## gas-phase reaction [ZnI2]2 → 2 ZnI2
CCSD(T)//PBE0-D3(BJ) results
remark: not checked against measurements
reaction enthalpy for dissociation at 298 K: 79.1 kJ/mol

## In-Ga-Zn oxide (amorphous, 1:4:1 metal atomic ratio), Ga atom (neighbours O at 1.83, 1.88 and 1.95 Å; nearest metal Zn at 3.04 Å; 1.77 Å from the defect) with the most spin in its sphere at an O vacancy (charge +1; the missing O was bonded to 3 Ga; nearest metals Ga at 1.8 Å, Ga at 2.4 Å, Ga at 2.8 Å, Ga at 2.9 Å and Ga at 3.1 Å)
r²SCAN results
remark: a learned potential made the glass; this form is never the stable one in HSE06
s-orbital spin population in the atom's PAW sphere: 0.157 electrons
p component of the local spin magnetization in the PAW sphere: 0.133 electrons
l = 2 spin population in the atom's PAW augmentation sphere: 0.000 electrons

## SiH₃(NiPr₂) at bare θ-TaN(0001) with Ta termination, coverage 1.12 per nm², intact
vdW-DF2 results
remark: the surface is metastable, as it has a lower form; at best metastable, as a reacted form is lower in r2SCAN+rVV10
shortest bond from adsorbate Si to surface Ta: 2.65 Å

## Pca2₁ HfO₂ with 6.25% In on cation sites, compensated by vacancies on 1.56% of O sites, (111) film at 0% biaxial strain, one quasi-random Hf30In2O63 cell
r²SCAN results
remark: not checked against measurements
direction-averaged clamped-strain static permittivity: 21.3
static dielectric constant normal to the film at fixed strain: 21.1
mean electronic dielectric constant: 4.67
ε_11^S (static, a = long axis): 18.8
ε_22(0), electronic plus ionic, at fixed strain: 22.8
ε_c at fixed strain (static, polar axis): 22.3

## clean GaP(110), reaction SiH4(g) → SiH3* + H* (dissociative adsorption; SiH3 goes to the P atom and H to the Ga atom) at two bonded surface atoms (bare Ga and bare P), 1.25 nm² cell
r2SCAN+rVV10 results
length of the newly formed Si–P bond in the product: 2.24 Å
length of the newly formed H–Ga bond in the product: 1.55 Å

## amorphous SiO2, reaction Si-O + HF → Si-F + H-O of one molecule with one Si-O bond, at one 1.63 Å bond picked for a low transition state, with the attacked Si bonded to 4 O, and the leaving O to 2 Si at an angle of 125° to the bond, with the molecule beside it, before it reacts
r2SCAN+rVV10 results
remark: a learned potential made the glass
Bader charge on the attacked Si atom: 3.25 e
leaving O Bader charge: -1.62 e
Bader charge on the F atom of the molecule: -0.79 e
partial charge (Bader) on the transferred H: 0.76 e

## ZrO₂ (polar orthorhombic, No. 29) doped with Ta on 3.12% of cation sites and N on 1.56% of anion sites, stress-free, one quasi-random Zr31TaO63N cell, uniform polarization reversal with the polar and spacer layers swapping roles
r²SCAN results
remark: the same calculation in r2SCAN+rVV10 missed its lab check; another path to the same state is lower; real films switch at far lower fields
intrinsic coercive field from the maximum slope of the switching path, forward: 12.5 MV/cm
intrinsic coercive field from the maximum slope of the switching path, backward: 11.7 MV/cm

## D0a MoNi₃, r2SCAN structure, axes a < c < b
PBEsol + Boltzmann transport with a constant mean free path results
remark: the same calculation in r2SCAN missed its lab check; a component's sign depends on the scattering that is assumed; so anisotropic that a polycrystal's value can lie far from the mean
initial slope dρ_H/dB of the ordinary Hall resistivity for B ∥ a at 295 K (negative if electron-like): 0.555 ×10⁻¹⁰ m³/C
initial slope dρ_H/dB of the ordinary Hall resistivity for B ∥ b at 295 K (negative if electron-like): 1.85 ×10⁻¹⁰ m³/C
295 K low-field ordinary Hall coefficient (B along c, electrons negative, holes positive): -0.140 ×10⁻¹⁰ m³/C
low-field ordinary Hall constant at 295 K, averaged over field directions (positive if hole-like): 0.757 ×10⁻¹⁰ m³/C

## amorphous HfO₂ with 6.7 OH/nm², band of the O-H stretch of hydrogen-bonded OH bonded to two Hf (the lower in wavenumber of 2 such; one mode per cell), 1.2 nm² cell
GGA-PBEsol results
remark: not checked against measurements; one small patch, and a learned potential made the glass; rough, from few k-points
integrated IR absorption intensity per cell, summed over both in-plane polarisations: 1000 km/mol

## diamond-cubic germanium in Fd3̄m, cubic, H–F complex (Hᵢ–Fᵢ), in its lowest form at each charge
DD-r2SCAN results
lowest principal elastic dipole moment at charge 0 (positive sign: defect expands the lattice): 7.7 eV
intermediate eigenvalue of the elastic dipole tensor in charge state 0 (positive for lattice expansion): 7.7 eV
largest eigenvalue of the defect force-dipole tensor at charge 0 (positive when the defect expands the lattice): 11.6 eV

## In-Ga-Zn oxide (amorphous, 1:3:6 metal atomic ratio), Ga atom (bonded to 4 O; to 5 O without the defect; 2.60 Å from the defect) at an O vacancy (charge 0; the missing O was bonded to 1 Ga and 3 Zn; nearest metals Zn at 1.5 Å, Zn at 1.6 Å, Zn at 1.9 Å, Ga at 2.6 Å and Zn at 3.1 Å)
HSE06 on r2SCAN geometries results
remark: such values missed their lab check; a learned potential made the glass; includes a lasting rearrangement of the glass
quadrupole interaction constant C_Q of the ⁷¹Ga nucleus: 27.2 MHz

## aqueous conversion of RuO₄ and H₂O into the RuO₄(OH)⁻ anion and H⁺
LC-ωPBE-D3(BJ)/SMD//B3LYP-D4 with no outer waters and a literature proton hydration energy results
remark: the same calculation in ωB97M-V/SMD missed its lab check; the method's mean absolute error on like measurements is 4.1 log units
pK_a at 25 °C: 25.8

## unsupported 6-cation-layer ZrO₂ (001) slab cleaved from the monoclinic P21/c phase, with 1 × (O replaced by NH) on each face per 27 Å² cell
r2SCAN on r2SCAN+rVV10 geometries results
remark: not checked against measurements
surface formation energy (mean of both faces, relative to the crystal and free NH3 and H2O at 0 K): 2.27 J m-2
energy with respect to the bulk monoclinic (P21/c) phase and isolated NH₃ and H₂O molecules at 0 K: 634.6 meV per cation
reaction energy relative to the bare film per O replaced by NH, with NH₃ consumed and H₂O released (negative if favorable): 1.161 eV

## gaseous Ti(OiPr)4⁺, doublet, cation of: tetraisopropoxotitanium (TTIP)
ωB97X-D3(BJ) results
shortest central atom–ligand distance d(Ti–O): 1.739 Å
largest Ti–O separation between centre and ligand: 2.054 Å
O-Ti-O bond angle (min.): 105 deg
maximum bond angle θ(O-Ti-O): 113 deg

## W2N (fcc metal with ordered N in half of its octahedral holes)(001) / bcc Mo(110) junction, listed from the bottom up, matched at 3:8 surface cells, strained by up to 2%, each crystal's close-packed rows turned from the last one's by 8°
PBEsol + Landauer transport results
remark: the same calculation in r2SCAN missed its lab check on sharp joins of pure metals; an idealized interface; may not be converged; a lower structure may exist
specific resistance: 2.95 fΩ m²
average reflection probability for electrons incident from the lower W₂N: 67.2 %
mean electron reflection probability for incidence from the upper Mo: 79.5 %
Landauer conductance per unit cross-sectional area: 0.2485 ×10¹⁵ S/m²

## amorphous phase of Na₂Si₂O₅, reaction Na-O + H2O → Na-OH + H-O of one molecule with one Na-O bond, at one 2.23 Å bond picked as typical, with the attacked Na bonded to 5 O, and the leaving O to 1 Si and 3 Na at angles of 97°, 97° and 134° to the bond
rev-vdW-DF2 on r2SCAN+rVV10 geometries results
remark: the same calculation in r2SCAN+rVV10 missed its lab check on reaction energies; a learned potential made the glass; other bonds change too; the search is unsure in glasses with a metal; the attacked bond doesn't fully break
ΔE_r with respect to the isolated gas molecule and the empty glass host (exothermic if < 0): 0.53 eV

## Σ9 (221)[1-10] symmetric tilt grain boundary in rock-salt ZrN
GGA-PBEsol results
remark: not checked against measurements
excess energy of the grain boundary per unit area: 2.426 J m-2

## the gas-phase dissociative electron attachment e⁻ + SFCl → SF⁻ + Cl
PBE0-D3(BJ)//ωB97X-D3(BJ) results
remark: not checked against measurements
thermochemical threshold at 0 K: 0.71 eV

## N/Ti-terminated TiN(100) with adsorbed Ti(HCl)(NH)Cl₃
rev-vdW-DF2 results
r(Ti–N) within the adsorbate: 1.85 Å
r(N–H) within the adsorbate: 1.02 Å

## gaseous bis(diethylamino)silane (SiH2(NEt2)2), N atom (bonded to 2 C and Si; one of 2 alike), isolated molecule
RPBE ΔSCF on r2SCAN+rVV10 geometries results
N 1s ionization potential (IP, relative to vacuum, aligned to one experimental line): 403.47 eV
N 1s chemical shift referenced to the nitrogen atom bonded to 3 H in the free NH₃ molecule: -2.05 eV

## clean W(110) surface, reaction [O]* + Mo(CO)6 → [O]Mo(CO)5* + CO at a full inhibitor layer of CF3COOH (bound by CF3COOH → C2OF3* + O* + ½ H2; 3.4 per nm²), less one molecule per cell,, 1.48 nm² cell, gas at 10 Pa
transition-state theory on rev-vdW-DF2//r2SCAN+rVV10 results
remark: not checked against measurements; an upper limit; with estimated vibrations
log10 of net reaction events per site per second at 150 °C, disregarding competing reactions: 2.3
log10 of net reaction events per site per second at 250 °C, disregarding competing reactions: 2.3
log10 of net reaction events per site per second at 350 °C, disregarding competing reactions: 2.3

## a-InGaZnO₄ at a low density of 5.53 g/cm³, O atom (bonded to 2 In and 1 Zn; 3.47 Å from the defect) at interstitial H (charge +1; as a hydroxyl; nearest metals Ga at 2.4 Å, Ga at 2.5 Å, In at 2.7 Å, Ga at 2.8 Å and In at 3.5 Å)
LAK on r2SCAN geometries results
remark: such values missed their lab check; a learned potential made the glass
¹⁷O quadrupolar coupling constant C_Q: 4.57 MHz

## rhombohedral lanthanum aluminate, interstitial Cu (Cuᵢ) diffusion, path: the lowest for long-range travel, charge +2
HSE results
remark: rough, as the host's stress is far from linear; the supercell may bias an open shell's anisotropy; depends on the cell's size; not checked against measurements
∂E_m/∂ε_biax in the (001) plane, tensile strain positive: -254 meV/%
minimum strain derivative of the migration barrier over orientations, uniaxial stress along [100] (tensile strain positive): -370 meV/%
maximum strain derivative of the migration barrier over orientations, uniaxial stress along [100] (tensile strain positive): 101 meV/%

## gas-phase dissociation Mg(OH)(OtBu) → Mg(OtBu) + OH
ωB97M-V//ωB97X-D3(BJ) results
remark: not checked against measurements
bond dissociation energy D_0: 4.68 eV